DFT results

ScTi2Zn6 (P6/mmm) by r2SCAN meta-GGA → ⟨V_Bader⟩(Sc) 11.4 Å³, ⟨V_Bader⟩(Ti) 12.2 Å³, ⟨V_Bader⟩(Zn) 17.5 Å³
Zr4Rh3Ir (I4/mmm) by r2SCAN meta-GGA → ⟨V_Bader⟩(Zr) 13.3 Å³, ⟨V_Bader⟩(Rh) 21.4 Å³, ⟨V_Bader⟩(Ir) 24.6 Å³